DFT results

Q: What does PBEsol+SOC give for an IrCr(101) slab (P4/mmm) (6.4 Å film) (remark: doubtful)?
A: The N(E) within ~0.2 eV of EF is 1.194 states/eV per atom, the highest spin magnetic moment among all atomic sites is 1.579 μB and the largest magnitude of the atomic orbital moment μL is 0.061 μB.

Q: What does r2SCAN give for Ga5Co4Rh (P4/mmm)?
A: The N(E) within ~0.2 eV of EF is 0.406 states/eV per atom and the highest spin magnetic moment among all atomic sites is 0.661 μB.

Q: What does HISS give for a (11-20) slab of vanadium aluminium carbide (V2AlC) (about 7 Å thick (on the ordered crystal's own axes), with In for the outermost Al)?
A: The N(E) within ~0.2 eV of EF is 0.292 states/eV per atom.

Task: estimate the AM05 result for a RhCrAs(10-10) slab (P-62m) (22.1 Å film) (remark: not the ground state).
Answer: N(E) within ~0.2 eV of EF 0.791 states/eV per atom, spin polarization P close to the Fermi level 39.03 % and highest spin magnetic moment among all atomic sites 3.661 μB

Q: What does PBEsol give for the (110) surface of Nb4Ru5Zn (P4/mmm) (6.7 Å film)?
A: The N(E) within ~0.2 eV of EF is 0.737 states/eV per atom.

Q: What does r2SCAN give for an AuSb(110) slab (Fm-3m) (10.0 Å film)?
A: The N(E) within ~0.2 eV of EF is 0.633 states/eV per atom.

Task: estimate the HSE06 result for a Sn2Au(001) slab (C2/c) (10.7 Å film) (remark: doubtful).
Answer: N(E) within ~0.2 eV of EF 0.429 states/eV per atom

Task: estimate the r2SCAN result for a CuCaO2(110) slab (Cmmm) (18.9 Å film).
Answer: N(E) within ~0.2 eV of EF 0.424 states/eV per atom

Q: What does r2SCAN+rVV10 give for an Ag6Au2Sb(010) slab (Immm) (8.7 Å film)?
A: The N(E) within ~0.2 eV of EF is 0.283 states/eV per atom.

Q: What does HSE06 give for a CuAg4(100) slab (Cmcm) (5.9 Å film)?
A: The N(E) within ~0.2 eV of EF is 0.278 states/eV per atom.

Task: estimate the PBEsol result for a SnNiMn(110) slab (F-43m) (8.2 Å film).
Answer: N(E) within ~0.2 eV of EF 0.664 states/eV per atom and highest spin magnetic moment among all atomic sites 3.698 μB

Task: estimate the r2SCAN result for a (100) slab of Pt5Rh (about 10 Å thick).
Answer: N(E) within ~0.2 eV of EF 1.705 states/eV per atom

Task: estimate the rev-vdW-DF2 result for a SnAg2Pd3(001) slab (P2/m) (6.9 Å film).
Answer: N(E) within ~0.2 eV of EF 0.322 states/eV per atom

Q: What does LDA give for a freestanding sheet of TiHf2Se2Te4 (C2/m) (2 layers)?
A: The N(E) within ~0.2 eV of EF is 0.283 states/eV per atom.

Q: What does PBEsol give for an Al3Zr2(100) slab (Fdd2) (9.6 Å film)?
A: The N(E) within ~0.2 eV of EF is 0.765 states/eV per atom.

Q: What does r2SCAN+SOC give for a ZnRhCa(010) slab (Pnma) (8.7 Å film)?
A: The N(E) within ~0.2 eV of EF is 0.374 states/eV per atom.